Computed values

Task: estimate the r2SCAN+rVV10 result for TaNbSiTe4 (P21).
Answer: ΔHf -0.51 eV atom⁻¹

Q: What does r2SCANh give for MoBO₄ (I4₁/amd, tetragonal)?
A: The ΔHf is -2.22 eV atom⁻¹.

Q: What does r2SCAN give for MgMnV(BO3)2 (Pnn2)?
A: The ΔHf is -2.50 eV atom⁻¹.

Task: estimate the PBEsol result for TiNb₄O₅ (P4/mmm, tetragonal).
Answer: ΔHf -2.23 eV atom⁻¹

Task: estimate the r2SCAN+rVV10 result for Na₂PdSn (F4̄3m, cubic).
Answer: ΔHf -0.25 eV atom⁻¹

Q: What does r2SCAN give for RhBi₃ (Im3̄, cubic)?
A: The ΔHf is -0.18 eV atom⁻¹.

Task: estimate the r2SCAN+U+rVV10 result for CuAlF₅ (C2/c, monoclinic).
Answer: ΔHf -3.00 eV atom⁻¹

Task: estimate the r2SCAN result for LaPb3O (Cmcm).
Answer: ΔHf -1.36 eV atom⁻¹